DFT results

| crystal | space group | theory | bulk modulus [GPa] |
|---|---|---|---|
| Al2B3As5 | Cm | PET-MAD-S 1.6+D3(BJ) (machine-learned potential) | 99 |